Relaxed structures from a DFT study of the reaction Ta-N-H* + AlMe3 → Ta-N-AlMe2* + CH4 (next cycle's ligand exchange; following N-H* + TaCl5 → N-TaCl4* + HCl and then N-TaCl4* + NH3 → N-TaCl3(NH2)* + HCl and then N-TaCl3(NH2)* + NH3 → N-TaCl2(NH2)2* + HCl and then N-TaCl2(NH2)2* + NH3 → N-TaCl(NH2)3* + HCl and then N-TaCl(NH2)3* + NH3 → N-Ta(NH2)4* + HCl; the grafted Ta is bonded to one NH of the surface) on β-Si3N4(0001) with 6.0 NH2 and 6.0 NH per nm²

They can include metastable forms, forms that only their symmetry keeps from distorting, and reference structures, such as a clean host or a free molecule. Many lattices were held, and may come from another functional. Learned potentials proposed many of the starting structures, and made any amorphous part.

A slab (1 Al, 3 C, 61 H, 73 N, 45 Si and 1 Ta atoms), relaxed in r2SCAN+rVV10 with the first 60 atoms held:
184
Lattice="13.1581 0 0 -6.5791 11.3953 0 0 0 27.5" pbc="T T F"
H 10.907 0.976 6
H 6.859 1.361 6
H 1.971 1.461 6
H 4.328 4.775 6
H 0.28 5.159 6
H 8.55 5.26 6
H -2.251 8.573 6
H 6.859 8.958 6
H 1.971 9.058 6
H 4.546 1.866 6.36
H -0.657 2.727 6.36
H 9.268 3.005 6.359
H -2.033 5.664 6.36
H 5.922 6.525 6.36
H 2.69 6.803 6.359
H 4.546 9.463 6.36
H -0.657 10.323 6.36
H -3.89 10.602 6.359
N 8.772 0 7.197
Si 10.487 0.212 7.197
Si 7.731 1.378 7.197
Si 1.52 2.207 7.197
N -0.203 2.392 7.197
N 4.609 2.426 7.197
N 8.752 2.779 7.197
N 2.193 3.798 7.197
Si 3.908 4.011 7.197
Si 1.152 5.177 7.197
Si 8.099 6.006 7.197
N -1.97 6.225 7.197
N 6.376 6.19 7.197
N 2.173 6.577 7.197
N -4.386 7.597 7.197
Si -2.672 7.809 7.197
Si 7.731 8.975 7.197
Si 1.52 9.804 7.197
N -0.203 9.989 7.197
N 4.609 10.023 7.197
N -4.406 10.375 7.197
N 4.386 0 8.649
N 10.985 1.02 8.649
N 1.97 1.372 8.649
N 6.782 1.406 8.649
Si 5.059 1.591 8.649
Si -1.152 2.42 8.649
Si 9.251 3.586 8.649
N -2.193 3.798 8.649
N 4.406 4.818 8.649
N 0.203 5.205 8.649
N 8.549 5.171 8.649
Si -1.52 5.39 8.649
Si 5.427 6.218 8.649
Si 2.672 7.384 8.649
N 4.386 7.597 8.649
N -2.173 8.617 8.649
N 1.97 8.969 8.649
N 6.782 9.003 8.649
Si 5.059 9.188 8.649
Si -1.152 10.017 8.649
Si -3.908 11.183 8.649
Si 10.491 0.2 10.1
Si 7.738 1.39 10.104
Si 1.507 2.208 10.102
N -0.218 2.395 10.093
N 4.617 2.413 10.096
N 8.76 2.792 10.095
N 2.191 3.8 10.134
Si 3.913 3.997 10.101
Si 1.156 5.189 10.102
Si 8.087 6.007 10.102
N -1.963 6.211 10.095
N 6.361 6.19 10.094
N 2.182 6.587 10.092
N -4.385 7.598 10.133
Si -2.664 7.798 10.102
Si 7.738 8.988 10.102
Si 1.505 9.804 10.099
N -0.219 9.989 10.094
N 4.615 10.009 10.095
N -4.399 10.39 10.095
N 2.192 11.393 10.127
N 10.99 1.005 11.549
Si 2.67 7.397 11.547
N 1.957 1.378 11.555
N 6.797 1.422 11.556
Si 5.081 1.587 11.559
Si -1.163 2.408 11.553
Si 9.242 3.599 11.56
N 4.41 4.803 11.554
N 0.212 5.228 11.558
N 8.532 5.176 11.555
Si -1.511 5.387 11.559
Si 5.419 6.205 11.554
N -2.164 8.6 11.557
N 1.948 8.966 11.551
N 6.792 9.014 11.554
Si 5.073 9.185 11.556
Si -1.16 10.007 11.558
Si -3.912 11.199 11.557
N 4.386 0 11.651
N 10.963 3.798 11.653
N 4.387 7.595 11.652
N -0.152 2.413 12.93
N 4.574 2.454 12.942
N 8.74 2.735 12.945
N -2.031 6.249 12.946
N 6.42 6.213 12.939
N 2.192 6.507 12.941
N -0.153 10.024 12.94
N 4.559 10.055 12.935
N -4.416 10.327 12.938
Si 10.477 0.239 13.017
Si 7.718 1.367 13.032
Si 1.542 2.205 13.021
Si 3.903 4.019 13.014
Si 1.139 5.145 13.02
Si 8.114 6.006 13.019
Si -2.688 7.831 13.019
Si 7.718 8.961 13.019
Si 1.545 9.827 13.007
N 8.775 0.009 13.153
N 2.2 3.797 13.179
N 8.767 7.598 13.18
H 4.164 1.821 13.63
H 9.493 2.684 13.634
H -0.507 3.066 13.626
H -2.523 5.618 13.586
H 2.997 6.364 13.557
H 6.085 6.899 13.617
H 4.174 9.43 13.64
H -3.657 10.277 13.62
H -0.476 10.737 13.598
H 1.917 7.914 14.087
N 10.905 1.138 14.424
N 6.744 1.26 14.436
N 2.103 1.385 14.432
N 4.337 4.941 14.421
N 0.15 5.093 14.417
N 8.688 5.181 14.423
N -2.26 8.76 14.407
N 2.044 8.907 14.378
N 6.709 8.88 14.422
H -0.711 5.614 14.485
H -1.304 9.075 14.509
H 1.788 0.435 14.579
H 11.89 1.318 14.565
H 8.388 4.227 14.572
H 5.329 5.097 14.556
H 6.056 9.637 14.572
H 6.054 1.956 14.668
H 7.066 0.717 15.228
H 10.487 0.719 15.25
H 2.053 1.929 15.285
H 3.903 4.595 15.27
H 0.473 4.677 15.278
H 8.662 5.72 15.278
H -2.705 8.516 15.28
H 7.19 8.631 15.277
H 0.451 6.883 15.632
H 3.852 7.076 15.668
H -0.558 8.037 16.16
Ta 2.05 8.944 16.329
N 0.335 7.597 16.355
N 3.396 7.483 16.482
N 3.233 10.516 16.784
H 4.233 10.398 16.895
N 0.594 10.234 16.987
H 1.939 4.949 17.14
H 2.957 11.394 17.206
H 3.663 6.962 17.307
H -0.338 9.938 17.256
H 0.345 4.361 17.638
H 0.816 11.035 17.568
C 1.169 5.031 17.922
Al 0.535 6.901 18.139
H 2.682 8.889 18.613
H -1.983 6.58 18.658
H 1.604 4.605 18.834
C 1.966 8.122 18.947
C -1.171 7.175 19.095
H -1.498 8.223 19.081
H 2.612 7.388 19.451
H 1.394 8.643 19.724
H -1.117 6.888 20.153

A slab (1 Al, 3 C, 61 H, 73 N, 45 Si and 1 Ta atoms), relaxed in r2SCAN+rVV10 with the first 60 atoms held:
184
Lattice="13.1581 0 0 -6.5791 11.3953 0 0 0 27.5" pbc="T T F"
H 10.907 0.976 6
H 6.859 1.361 6
H 1.971 1.461 6
H 4.328 4.775 6
H 0.28 5.159 6
H 8.55 5.26 6
H -2.251 8.573 6
H 6.859 8.958 6
H 1.971 9.058 6
H 4.546 1.866 6.36
H -0.657 2.727 6.36
H 9.268 3.005 6.359
H -2.033 5.664 6.36
H 5.922 6.525 6.36
H 2.69 6.803 6.359
H 4.546 9.463 6.36
H -0.657 10.323 6.36
H -3.89 10.602 6.359
N 8.772 0 7.197
Si 10.487 0.212 7.197
Si 7.731 1.378 7.197
Si 1.52 2.207 7.197
N -0.203 2.392 7.197
N 4.609 2.426 7.197
N 8.752 2.779 7.197
N 2.193 3.798 7.197
Si 3.908 4.011 7.197
Si 1.152 5.177 7.197
Si 8.099 6.006 7.197
N -1.97 6.225 7.197
N 6.376 6.19 7.197
N 2.173 6.577 7.197
N -4.386 7.597 7.197
Si -2.672 7.809 7.197
Si 7.731 8.975 7.197
Si 1.52 9.804 7.197
N -0.203 9.989 7.197
N 4.609 10.023 7.197
N -4.406 10.375 7.197
N 4.386 0 8.649
N 10.985 1.02 8.649
N 1.97 1.372 8.649
N 6.782 1.406 8.649
Si 5.059 1.591 8.649
Si -1.152 2.42 8.649
Si 9.251 3.586 8.649
N -2.193 3.798 8.649
N 4.406 4.818 8.649
N 0.203 5.205 8.649
N 8.549 5.171 8.649
Si -1.52 5.39 8.649
Si 5.427 6.218 8.649
Si 2.672 7.384 8.649
N 4.386 7.597 8.649
N -2.173 8.617 8.649
N 1.97 8.969 8.649
N 6.782 9.003 8.649
Si 5.059 9.188 8.649
Si -1.152 10.017 8.649
Si -3.908 11.183 8.649
Si 10.491 0.199 10.1
Si 7.736 1.383 10.104
Si 1.504 2.207 10.103
N -0.221 2.389 10.095
N 4.617 2.411 10.096
N 8.758 2.787 10.09
N 2.191 3.799 10.13
Si 3.914 3.996 10.099
Si 1.159 5.191 10.099
Si 8.087 6.011 10.098
N -1.966 6.214 10.09
N 6.363 6.193 10.091
N 2.184 6.591 10.093
N -4.386 7.602 10.132
Si -2.666 7.8 10.102
Si 7.737 8.991 10.103
Si 1.506 9.798 10.115
N -0.22 9.985 10.099
N 4.616 10.009 10.095
N -4.399 10.391 10.097
N 2.193 11.389 10.133
Si 9.246 3.604 11.54
N 4.416 4.8 11.549
N 0.212 5.235 11.549
N 8.537 5.181 11.549
Si -1.509 5.384 11.546
Si 5.417 6.207 11.548
N 10.983 0.999 11.553
N 1.95 1.377 11.558
N 6.797 1.41 11.557
Si 5.081 1.586 11.559
Si -1.167 2.402 11.557
N -2.194 3.797 11.643
Si 2.671 7.399 11.553
N 4.389 7.598 11.646
N -2.169 8.601 11.558
N 1.938 8.964 11.581
N 6.795 9.019 11.559
Si 5.075 9.187 11.557
Si -1.163 10.008 11.56
Si -3.914 11.201 11.559
N 4.384 0 11.652
N -0.155 2.433 12.935
N 4.557 2.45 12.938
N 8.732 2.727 12.907
N -2.054 6.243 12.921
N 6.423 6.225 12.927
N 2.216 6.495 12.937
N 4.56 10.056 12.936
N -4.409 10.324 12.942
Si 10.456 0.225 13.02
Si 7.715 1.361 13.041
Si 1.539 2.212 13.022
Si 3.901 4.023 13.01
Si 1.139 5.158 13.011
Si 8.113 6.01 13.01
Si -2.69 7.827 13.016
Si 7.717 8.964 13.026
N -0.166 10.017 12.95
Si 1.526 9.788 13.072
N 2.195 3.804 13.172
N 8.767 7.6 13.191
N 2.179 11.386 13.192
H 3.031 6.329 13.537
H 4.113 1.821 13.611
H -0.471 3.146 13.598
H -2.489 5.602 13.586
H 6.086 6.908 13.608
H -3.663 10.299 13.637
H 9.323 2.928 13.703
H 4.223 9.431 13.666
H -0.551 10.636 13.659
H 2.057 7.898 14.171
H 11.949 1.342 14.435
N 2.105 1.396 14.433
N 4.358 4.955 14.396
N 0.079 5.107 14.363
N 8.643 5.162 14.43
H -0.656 5.802 14.378
N -2.221 8.701 14.435
N 6.715 8.89 14.435
N 11.006 0.97 14.477
N 6.829 1.429 14.493
H 5.348 5.139 14.493
N 1.981 8.876 14.482
H 1.776 0.454 14.595
H 5.999 1.996 14.566
H 8.17 4.291 14.639
H -1.232 8.879 14.56
H 6.079 9.658 14.608
H 10.397 1.631 14.939
H 6.864 0.657 15.148
H 2.059 1.954 15.278
H 3.953 4.637 15.269
H 0.501 4.961 15.27
H 8.654 5.75 15.255
H -2.653 8.369 15.288
H 7.213 8.643 15.28
H 2.154 4.185 15.778
H 3.627 7.094 15.77
H 3.841 11.134 15.823
H 0.091 7.214 16.047
Ta 1.966 9.319 16.457
N 0.324 10.469 16.615
N 3.371 10.663 16.612
N 3.262 7.448 16.653
H -0.627 10.126 16.673
C 2.012 4.43 16.834
N 0.579 7.506 16.891
H 0.372 11.364 17.09
H 1.117 3.886 17.169
H 4.073 7.683 17.216
H 2.846 3.966 17.383
Al 1.969 6.309 17.517
H 3.789 10.97 17.481
H -0.131 7.712 17.587
C 2.187 9.179 18.697
H 2.26 10.244 18.968
H 3.066 8.682 19.12
H 1.318 8.797 19.238
C 2.075 6.081 19.474
H 1.678 5.094 19.744
H 3.121 6.08 19.809
H 1.561 6.816 20.097

A slab (1 Al, 3 C, 61 H, 73 N, 45 Si and 1 Ta atoms), relaxed in r2SCAN+rVV10 with the first 60 atoms held:
184
Lattice="13.1581 0 0 -6.5791 11.3953 0 0 0 27.5" pbc="T T F"
H 10.907 0.976 6
H 6.859 1.361 6
H 1.971 1.461 6
H 4.328 4.775 6
H 0.28 5.159 6
H 8.55 5.26 6
H -2.251 8.573 6
H 6.859 8.958 6
H 1.971 9.058 6
H 4.546 1.866 6.36
H -0.657 2.727 6.36
H 9.268 3.005 6.359
H -2.033 5.664 6.36
H 5.922 6.525 6.36
H 2.69 6.803 6.359
H 4.546 9.463 6.36
H -0.657 10.323 6.36
H -3.89 10.602 6.359
N 8.772 0 7.197
Si 10.487 0.212 7.197
Si 7.731 1.378 7.197
Si 1.52 2.207 7.197
N -0.203 2.392 7.197
N 4.609 2.426 7.197
N 8.752 2.779 7.197
N 2.193 3.798 7.197
Si 3.908 4.011 7.197
Si 1.152 5.177 7.197
Si 8.099 6.006 7.197
N -1.97 6.225 7.197
N 6.376 6.19 7.197
N 2.173 6.577 7.197
N -4.386 7.597 7.197
Si -2.672 7.809 7.197
Si 7.731 8.975 7.197
Si 1.52 9.804 7.197
N -0.203 9.989 7.197
N 4.609 10.023 7.197
N -4.406 10.375 7.197
N 4.386 0 8.649
N 10.985 1.02 8.649
N 1.97 1.372 8.649
N 6.782 1.406 8.649
Si 5.059 1.591 8.649
Si -1.152 2.42 8.649
Si 9.251 3.586 8.649
N -2.193 3.798 8.649
N 4.406 4.818 8.649
N 0.203 5.205 8.649
N 8.549 5.171 8.649
Si -1.52 5.39 8.649
Si 5.427 6.218 8.649
Si 2.672 7.384 8.649
N 4.386 7.597 8.649
N -2.173 8.617 8.649
N 1.97 8.969 8.649
N 6.782 9.003 8.649
Si 5.059 9.188 8.649
Si -1.152 10.017 8.649
Si -3.908 11.183 8.649
Si 10.49 0.2 10.1
Si 7.736 1.383 10.104
Si 1.504 2.208 10.103
N -0.221 2.389 10.095
N 4.617 2.411 10.096
N 8.758 2.788 10.09
N 2.191 3.8 10.13
Si 3.914 3.996 10.1
Si 1.159 5.192 10.099
Si 8.087 6.011 10.098
N -1.966 6.214 10.089
N 6.362 6.193 10.091
N 2.184 6.591 10.093
N -4.386 7.601 10.133
Si -2.666 7.8 10.101
Si 7.737 8.99 10.103
Si 1.506 9.798 10.115
N -0.22 9.985 10.099
N 4.617 10.009 10.095
N -4.4 10.392 10.097
N 2.192 11.389 10.133
Si 9.246 3.604 11.54
N 4.416 4.8 11.549
N 0.212 5.235 11.549
N 8.538 5.182 11.55
Si -1.509 5.385 11.545
Si 5.416 6.207 11.547
N 10.983 0.999 11.554
N 1.95 1.377 11.558
N 6.797 1.409 11.557
Si 5.081 1.586 11.559
Si -1.167 2.402 11.557
N -2.193 3.798 11.642
Si 2.67 7.399 11.554
N 4.388 7.598 11.646
N -2.17 8.601 11.558
N 1.939 8.964 11.581
N 6.794 9.019 11.559
Si 5.074 9.187 11.557
Si -1.163 10.008 11.56
Si -3.914 11.201 11.559
N 4.384 0 11.652
N -0.155 2.432 12.935
N 4.556 2.448 12.938
N 8.732 2.73 12.906
N -2.055 6.243 12.921
N 6.423 6.226 12.926
N 2.216 6.495 12.938
N -0.165 10.015 12.949
N 4.561 10.056 12.936
N -4.41 10.324 12.941
Si 10.456 0.225 13.021
Si 7.716 1.364 13.04
Si 1.539 2.212 13.022
Si 3.901 4.023 13.011
Si 1.139 5.158 13.011
Si 8.112 6.011 13.01
Si -2.691 7.827 13.015
Si 7.716 8.964 13.026
Si 1.528 9.79 13.071
N 2.195 3.804 13.173
N 8.766 7.6 13.192
N 2.179 11.388 13.189
H 3.03 6.331 13.539
H 4.11 1.82 13.609
H -0.471 3.145 13.599
H -2.49 5.601 13.585
H 6.085 6.907 13.608
H -3.665 10.302 13.638
H 9.299 2.956 13.712
H 4.221 9.432 13.665
H -0.557 10.619 13.667
H 2.066 7.903 14.179
H 11.961 1.316 14.434
N 2.106 1.395 14.433
N 4.361 4.954 14.396
N 0.076 5.106 14.362
N 8.637 5.163 14.433
H -0.661 5.798 14.372
N -2.22 8.699 14.436
N 6.713 8.891 14.434
N 11.009 0.966 14.48
N 6.837 1.445 14.497
H 5.351 5.138 14.492
N 1.987 8.883 14.483
H 1.774 0.455 14.597
H 6 2.005 14.553
H -1.228 8.86 14.562
H 6.08 9.661 14.607
H 8.15 4.301 14.651
H 10.417 1.666 14.908
H 6.846 0.657 15.133
H 2.062 1.955 15.278
H 3.955 4.641 15.269
H 0.498 4.967 15.27
H 8.661 5.756 15.254
H -2.651 8.359 15.286
H 7.211 8.641 15.28
H 2.141 4.212 15.772
H 3.663 7.155 15.795
H 3.792 11.191 15.858
H 0.125 7.205 16.008
Ta 1.94 9.345 16.454
H -0.675 10.101 16.599
N 0.272 10.46 16.575
N 3.303 10.726 16.639
N 3.276 7.5 16.673
C 2.048 4.461 16.833
N 0.588 7.508 16.863
H 0.29 11.355 17.051
H 1.182 3.901 17.216
H 2.917 4.014 17.34
H 4.073 7.75 17.25
Al 1.989 6.339 17.515
H -0.141 7.699 17.543
H 3.688 11.048 17.518
C 2.14 9.213 18.694
H 2.028 10.273 18.969
H 3.108 8.886 19.086
H 1.373 8.676 19.257
C 2.049 6.142 19.48
H 2.199 5.087 19.742
H 1.121 6.454 19.974
H 2.849 6.708 19.969

A slab (1 Al, 3 C, 61 H, 73 N, 45 Si and 1 Ta atoms), relaxed in r2SCAN+rVV10 with the first 60 atoms held:
184
Lattice="13.1581 0 0 -6.5791 11.3953 0 0 0 27.5" pbc="T T F"
H 10.907 0.976 6
H 6.859 1.361 6
H 1.971 1.461 6
H 4.328 4.775 6
H 0.28 5.159 6
H 8.55 5.26 6
H -2.251 8.573 6
H 6.859 8.958 6
H 1.971 9.058 6
H 4.546 1.866 6.36
H -0.657 2.727 6.36
H 9.268 3.005 6.359
H -2.033 5.664 6.36
H 5.922 6.525 6.36
H 2.69 6.803 6.359
H 4.546 9.463 6.36
H -0.657 10.323 6.36
H -3.89 10.602 6.359
N 8.772 0 7.197
Si 10.487 0.212 7.197
Si 7.731 1.378 7.197
Si 1.52 2.207 7.197
N -0.203 2.392 7.197
N 4.609 2.426 7.197
N 8.752 2.779 7.197
N 2.193 3.798 7.197
Si 3.908 4.011 7.197
Si 1.152 5.177 7.197
Si 8.099 6.006 7.197
N -1.97 6.225 7.197
N 6.376 6.19 7.197
N 2.173 6.577 7.197
N -4.386 7.597 7.197
Si -2.672 7.809 7.197
Si 7.731 8.975 7.197
Si 1.52 9.804 7.197
N -0.203 9.989 7.197
N 4.609 10.023 7.197
N -4.406 10.375 7.197
N 4.386 0 8.649
N 10.985 1.02 8.649
N 1.97 1.372 8.649
N 6.782 1.406 8.649
Si 5.059 1.591 8.649
Si -1.152 2.42 8.649
Si 9.251 3.586 8.649
N -2.193 3.798 8.649
N 4.406 4.818 8.649
N 0.203 5.205 8.649
N 8.549 5.171 8.649
Si -1.52 5.39 8.649
Si 5.427 6.218 8.649
Si 2.672 7.384 8.649
N 4.386 7.597 8.649
N -2.173 8.617 8.649
N 1.97 8.969 8.649
N 6.782 9.003 8.649
Si 5.059 9.188 8.649
Si -1.152 10.017 8.649
Si -3.908 11.183 8.649
Si 10.492 0.201 10.102
Si 7.736 1.385 10.105
Si 1.505 2.208 10.104
N -0.221 2.392 10.096
N 4.619 2.412 10.097
N 8.758 2.79 10.094
N 2.192 3.799 10.128
Si 3.914 3.997 10.102
Si 1.158 5.189 10.1
Si 8.087 6.011 10.099
N -1.964 6.212 10.093
N 6.362 6.19 10.092
N 2.185 6.588 10.091
N -4.385 7.601 10.129
Si -2.664 7.799 10.102
Si 7.739 8.99 10.102
Si 1.505 9.802 10.101
N -0.22 9.988 10.096
N 4.618 10.011 10.095
N -4.399 10.392 10.096
N 2.193 11.392 10.131
Si 9.241 3.606 11.548
Si 2.677 7.397 11.546
N 10.985 1.005 11.556
N 1.951 1.378 11.558
N 6.798 1.412 11.559
Si 5.079 1.588 11.561
Si -1.165 2.408 11.559
N 4.413 4.799 11.553
N 0.213 5.231 11.553
N 8.536 5.183 11.551
Si -1.508 5.388 11.553
Si 5.419 6.203 11.553
N 4.392 7.598 11.644
N -2.167 8.601 11.556
N 1.948 8.965 11.555
N 6.797 9.016 11.556
Si 5.08 9.186 11.554
Si -1.163 10.008 11.558
Si -3.914 11.201 11.56
N 4.385 0.001 11.652
N 10.961 3.799 11.652
N -0.156 2.432 12.94
N 4.577 2.456 12.944
N 8.719 2.739 12.926
N 6.421 6.215 12.935
N -2.036 6.251 12.932
N 2.212 6.506 12.938
N -0.157 10.016 12.942
N 4.572 10.06 12.931
N -4.413 10.329 12.941
Si 10.47 0.227 13.023
Si 7.71 1.362 13.038
Si 1.541 2.211 13.024
Si 3.903 4.021 13.021
Si 1.145 5.158 13.015
Si 8.113 6.013 13.012
Si -2.687 7.831 13.018
Si 7.718 8.966 13.025
Si 1.537 9.812 13.017
N 8.768 0.003 13.179
N 2.197 3.802 13.171
N -4.389 7.6 13.182
H 3.026 6.344 13.545
H 4.17 1.826 13.637
H -0.464 3.152 13.599
H -2.469 5.614 13.602
H 6.082 6.898 13.614
H -3.665 10.299 13.634
H -0.503 10.692 13.624
H 9.368 2.884 13.69
H 4.254 9.436 13.669
H 2.04 7.892 14.094
N 2.103 1.397 14.438
N 4.321 4.951 14.409
N 0.117 5.1 14.39
N 8.655 5.175 14.433
H -0.621 5.788 14.449
N -2.248 8.727 14.426
N 2.035 8.888 14.39
N 6.724 8.875 14.434
N 10.989 0.97 14.493
N 6.765 1.292 14.461
H 11.903 1.408 14.473
H 1.772 0.456 14.603
H 8.199 4.295 14.637
H 5.29 5.178 14.578
H -1.275 8.954 14.582
H 6.074 9.62 14.646
H 6.059 1.977 14.678
H 10.33 1.535 15.011
H 7.093 0.765 15.262
H 2.049 1.957 15.281
H 3.815 4.76 15.263
H 0.558 4.931 15.285
H 8.66 5.761 15.259
H -2.714 8.443 15.277
H 7.207 8.572 15.269
H 0.075 7.417 15.819
H 4.185 10.903 15.82
Ta 2.236 9.115 16.322
N 3.873 10.193 16.498
H 2.009 4.42 16.57
N 0.367 7.811 16.71
H -0.461 8.23 17.121
N 1.051 10.533 17.145
N 2.881 7.553 17.26
H 4.422 10.269 17.347
H 0.44 4.216 17.365
H 3.863 7.372 17.425
C 1.425 4.692 17.46
H 0.142 10.365 17.553
H 1.456 11.358 17.568
Al 1.372 6.637 17.882
H 1.914 4.189 18.305
H 3.473 9.256 19.582
C 0.812 7.05 19.727
H 3.769 11.017 19.679
H 0.592 8.117 19.866
H -0.083 6.496 20.036
C 3.328 10.156 20.181
H 2.258 10.32 20.306
H 1.591 6.804 20.46
H 3.794 10.028 21.158

A slab (1 Al, 3 C, 61 H, 73 N, 45 Si and 1 Ta atoms), relaxed in r2SCAN+rVV10 with the first 60 atoms held:
184
Lattice="13.1581 0 0 -6.5791 11.3953 0 0 0 27.5" pbc="T T F"
H 10.907 0.976 6
H 6.859 1.361 6
H 1.971 1.461 6
H 4.328 4.775 6
H 0.28 5.159 6
H 8.55 5.26 6
H -2.251 8.573 6
H 6.859 8.958 6
H 1.971 9.058 6
H 4.546 1.866 6.36
H -0.657 2.727 6.36
H 9.268 3.005 6.359
H -2.033 5.664 6.36
H 5.922 6.525 6.36
H 2.69 6.803 6.359
H 4.546 9.463 6.36
H -0.657 10.323 6.36
H -3.89 10.602 6.359
N 8.772 0 7.197
Si 10.487 0.212 7.197
Si 7.731 1.378 7.197
Si 1.52 2.207 7.197
N -0.203 2.392 7.197
N 4.609 2.426 7.197
N 8.752 2.779 7.197
N 2.193 3.798 7.197
Si 3.908 4.011 7.197
Si 1.152 5.177 7.197
Si 8.099 6.006 7.197
N -1.97 6.225 7.197
N 6.376 6.19 7.197
N 2.173 6.577 7.197
N -4.386 7.597 7.197
Si -2.672 7.809 7.197
Si 7.731 8.975 7.197
Si 1.52 9.804 7.197
N -0.203 9.989 7.197
N 4.609 10.023 7.197
N -4.406 10.375 7.197
N 4.386 0 8.649
N 10.985 1.02 8.649
N 1.97 1.372 8.649
N 6.782 1.406 8.649
Si 5.059 1.591 8.649
Si -1.152 2.42 8.649
Si 9.251 3.586 8.649
N -2.193 3.798 8.649
N 4.406 4.818 8.649
N 0.203 5.205 8.649
N 8.549 5.171 8.649
Si -1.52 5.39 8.649
Si 5.427 6.218 8.649
Si 2.672 7.384 8.649
N 4.386 7.597 8.649
N -2.173 8.617 8.649
N 1.97 8.969 8.649
N 6.782 9.003 8.649
Si 5.059 9.188 8.649
Si -1.152 10.017 8.649
Si -3.908 11.183 8.649
Si 10.493 0.202 10.104
Si 7.738 1.391 10.104
Si 1.505 2.208 10.102
N -0.219 2.392 10.095
N 4.621 2.415 10.097
N 8.76 2.792 10.095
N 2.193 3.799 10.132
Si 3.914 3.999 10.103
Si 1.157 5.187 10.102
Si 8.087 6.005 10.103
N -1.961 6.213 10.094
N 6.361 6.189 10.095
N 2.183 6.587 10.092
N -4.385 7.596 10.13
Si -2.665 7.797 10.102
Si 7.74 8.987 10.1
Si 1.504 9.805 10.097
N -0.22 9.988 10.093
N 4.616 10.009 10.095
N -4.4 10.39 10.094
N 2.193 11.394 10.134
Si 2.675 7.397 11.546
N 1.947 8.966 11.55
N 4.385 0.005 11.643
N 10.991 1.002 11.558
N 1.951 1.379 11.556
N 6.799 1.419 11.561
Si 5.08 1.59 11.559
Si -1.163 2.41 11.557
Si 9.245 3.599 11.559
N -2.194 3.799 11.646
N 4.412 4.802 11.558
N 0.214 5.224 11.556
N 8.528 5.172 11.556
Si -1.508 5.387 11.557
Si 5.424 6.203 11.558
N 4.391 7.594 11.65
N -2.171 8.602 11.555
N 6.796 9.016 11.553
Si 5.078 9.182 11.551
Si -1.17 10.009 11.551
Si -3.912 11.202 11.554
N -0.154 2.432 12.936
N 4.575 2.454 12.945
N 8.761 2.714 12.938
N 6.425 6.215 12.944
N -2.023 6.253 12.935
N 2.192 6.512 12.936
N -0.163 10.033 12.928
N 4.554 10.049 12.923
N -4.402 10.326 12.935
Si 10.482 0.231 13.027
Si 7.725 1.36 13.029
Si 1.539 2.21 13.022
Si 3.903 4.021 13.019
Si 1.141 5.152 13.018
Si 8.125 6.002 13.026
Si -2.688 7.826 13.02
Si 7.725 8.966 13.015
Si 1.527 9.823 12.996
N 2.2 3.799 13.175
N 8.764 7.6 13.177
N 2.197 11.388 13.187
H 4.162 1.821 13.632
H 9.511 2.673 13.63
H -0.493 3.105 13.626
H -2.455 5.623 13.615
H 2.982 6.401 13.577
H 6.075 6.879 13.634
H -3.648 10.282 13.622
H -0.503 10.713 13.61
H 4.291 9.42 13.675
H 1.683 7.872 14.111
N 10.933 1.109 14.436
N 6.734 1.273 14.441
N 2.104 1.384 14.428
N 4.337 4.931 14.436
N 0.148 5.109 14.425
N 8.717 5.17 14.411
N -2.24 8.719 14.432
N 1.887 8.855 14.393
N 6.72 8.959 14.429
H 11.912 1.356 14.51
H 8.417 4.213 14.54
H -0.545 5.842 14.511
H 1.804 0.428 14.564
H 6.089 2.031 14.616
H 5.329 5.088 14.575
H -1.249 8.862 14.573
H 6.229 9.829 14.603
H 10.616 0.644 15.283
H 7.241 1.013 15.279
H 2.033 1.917 15.285
H 3.925 4.552 15.283
H 0.667 5.011 15.29
H 8.638 5.691 15.277
H -2.684 8.382 15.278
H 7.207 8.65 15.264
H 4.021 7.018 15.698
H 4.862 8.38 15.672
H 6.927 6.457 16.042
N 4.181 7.873 16.244
H -0.111 10.247 16.192
Ta 2.258 8.964 16.284
N 0.653 10.023 16.82
N 3.469 10.425 16.93
C 7.01 6.821 17.074
H 7.69 7.685 17.067
N 1.721 7.294 17.206
H 3.107 11.312 17.257
H 4.347 10.225 17.395
H 3.86 4.939 17.578
H 7.52 6.035 17.646
H 2.372 6.611 17.577
H 0.803 7.167 17.611
H 0.444 10.405 17.735
Al 5.199 7.227 17.823
C 4.269 5.551 18.396
H 4.994 4.901 18.905
H 5.782 9.566 18.89
H 3.455 5.698 19.118
C 5.225 8.667 19.188
H 4.232 8.997 19.518
H 5.737 8.297 20.086
